Computed values

Within EV93, YZn3Ni2 [Cmmm] is found to have a D(E) averaged from about 0.2 eV below to about 0.2 eV above EF of 0.582 states/eV per atom.

Within DFT-r2SCAN, BaIrCl6 [R-3m] is found to have a D(E) averaged from about 0.2 eV below to about 0.2 eV above EF of 0.460 states/eV per atom, a spin polarisation in the vicinity of the Fermi level of -92.64 % and a highest spin moment of any atom of 0.523 μ_B.

Hf2S2SeTe [P3m1] was studied in LDA+SOC, where its D(E) averaged from about 0.2 eV below to about 0.2 eV above EF equals 0.222 states/eV per atom.

Within DFT-HSE06, YAu4Sn [P6/mmm] (remark: doubtful: the k-mesh, or the interpolation on it, may be too coarse) is found to have a D(E) averaged from about 0.2 eV below to about 0.2 eV above EF of 0.326 states/eV per atom.

La3YBi4 [Cmmm] ([100], [001] shear strain component = +2.25%) was studied in BEEF-vdW, where its D(E) averaged from about 0.2 eV below to about 0.2 eV above EF equals 0.127 states/eV per atom, its total energy per atom referenced to zero strain equals 2.862 meV/atom and its τ_shear equals 1.122 GPa.

Within r2SCAN+SOC, Mg2PtZn3 [R-3m] is found to have a D(E) averaged from about 0.2 eV below to about 0.2 eV above EF of 0.252 states/eV per atom.

Within DFT (LDA), Ga2NAs [P3m1] (+1% biaxial strain parallel to (0001)) is found to have a D(E) averaged from about 0.2 eV below to about 0.2 eV above EF of 0.132 states/eV per atom, a total energy per atom referenced to zero strain of 2.002 meV/atom and a mean in-plane stress (negative in compression) of 2.019 GPa.

Mn3Ir [Pm-3m] was studied in MN12-SX, where its D(E) averaged from about 0.2 eV below to about 0.2 eV above EF equals 0.301 states/eV per atom, its spin polarisation in the vicinity of the Fermi level equals -37.20 % and its highest spin moment of any atom equals 4.217 μ_B. Measurements on it find an ordered moment of 2.6 μB (L12 (AuCu3 type), for Mn).

NbSi2 [Cmcm] was studied in r2SCAN+D3(BJ), where its D(E) averaged from about 0.2 eV below to about 0.2 eV above EF equals 0.374 states/eV per atom.

Within DFT (LDA), InTiAl2Sb4 [I-4] (remark: doubtful) is found to have a D(E) averaged from about 0.2 eV below to about 0.2 eV above EF of 0.474 states/eV per atom.

Within DFT-r2SCAN, VPtNi [P-6m2] is found to have a D(E) averaged from about 0.2 eV below to about 0.2 eV above EF of 0.644 states/eV per atom and a mean Fermi speed of 4.668 10⁵ m/s.

Within DFT-PBEsol, Ti2SiC [P4/mmm] (uniaxially strained by -0.5% along [100]) is found to have a D(E) averaged from about 0.2 eV below to about 0.2 eV above EF of 0.213 states/eV per atom, a mean Fermi speed of 3.316 10⁵ m/s, a total energy per atom referenced to zero strain of 0.215 meV/atom and a σ (uniaxial, tension positive) of -1.052 GPa.